Computed values

rhombohedral Ti2CO2 in #166 was studied in r2SCAN+rVV10, where its density equals 4.22 g/cc, its signed distance to the hull of all other phases (positive above) equals 160 meV atom⁻¹ and its cohesive energy of the solid equals 6.93 eV per atom.
trigonal V5MnO6 in #164 was studied in r2SCAN+U, where its density equals 5.51 g/cc and its signed distance to the hull of all other phases (positive above) equals 28 meV atom⁻¹.
cubic NaKF2 in #227 was studied in DFT (PBEsol), where its density equals 2.70 g/cc.
Within DFT (r2SCAN), KLi2NbO4 in P21/m is found to have a density of 2.93 g/cc and a cohesive energy of the solid of 5.22 eV per atom.
triclinic Pt2PbO4 in #2 was studied in DFT (r2SCAN), where its density equals 11.75 g/cc, its signed distance to the hull of all other phases (positive above) equals -60 meV atom⁻¹, its cohesive energy of the solid equals 4.51 eV per atom and its D(EF) equals 0.35 per eV per atom.
Within DFT (PBE), MnC2O5 in Fdd2 is found to have a density of 1.86 g/cc, a signed distance to the hull of all other phases (positive above) of 93 meV atom⁻¹ and a cohesive energy of the solid of 5.71 eV per atom.
Within DFT (r2SCAN), orthorhombic Re4GdGeSi in #65 is found to have a density of 14.56 g/cc, a signed distance to the hull of all other phases (positive above) of 23 meV atom⁻¹, a cohesive energy of the solid of 6.48 eV per atom and a D(EF) of 0.53 per eV per atom.
Rb2MnBrCl4 in P4/mmm was studied in r2SCAN+U+rVV10, where its density equals 2.96 g/cc and its signed distance to the hull of all other phases (positive above) equals 66 meV atom⁻¹.
triclinic NiSe6Br2 in #2 was studied in r2SCAN+rVV10, where its density equals 4.92 g/cc, its signed distance to the hull of all other phases (positive above) equals 80 meV atom⁻¹ and its cohesive energy of the solid equals 2.83 eV per atom.
Within DFT (r2SCAN), BaTiN2 in P4/nmm is found to have a density of 5.55 g/cc, a signed distance to the hull of all other phases (positive above) of -128 meV atom⁻¹ and a cohesive energy of the solid of 5.60 eV per atom.
orthorhombic PdK2As2 in #63 was studied in DFT (r2SCAN), where its density equals 3.78 g/cc, its cohesive energy of the solid equals 2.76 eV per atom and its D(EF) equals 0.39 per eV per atom.
Within DFT (r2SCAN), tetragonal MnBeF4 in #141 is found to have a density of 3.63 g/cc, a signed distance to the hull of all other phases (positive above) of 1 meV atom⁻¹ and a cohesive energy of the solid of 4.95 eV per atom.